First-principles data

Formula & Symmetry & Theory & 4d orbital population per Y atom (occupied states) & Centre of gravity of the occupied Y 4d states with respect to the top of the valence band [eV] & 5d orbital population per Pt atom (occupied states) & Centre of gravity of the occupied Pt 5d states with respect to the top of the valence band [eV] & 2p orbital population per O atom (occupied states) & Centre of gravity of the occupied O 2p states with respect to the top of the valence band [eV] \\
\hline
Na3Y3PtO8 & R-3m & r²SCAN & 1.2 & -3.03 & 7.7 & -3.27 & 5.0 & -2.49 \\